DFT results

Task: estimate the HISS result for H_i defect in amorphous In-Mg oxide, cation ratio In:Mg = 5:1 (electron chemical potential at the CBM, ½H2 as the reservoir) (remark: a learned potential made the glass; the activation energy is too high, to judge by measurements on In-Ga-Zn oxides).
Answer: std. dev. over samples of the combined lowest formation energy and long-range migration barrier, charge +1 0.18 eV

Task: estimate the HSE06 result for a-In-Ga-Zn-O (In:Ga:Zn = 1:3:2) containing an H_i defect (electron chemical potential at the CBM, ½H2 as the reservoir) (remark: a learned potential made the glass; the activation energy is too high, to judge by measurements).
Answer: std. dev. over samples of the combined lowest formation energy and long-range migration barrier, charge +1 0.05 eV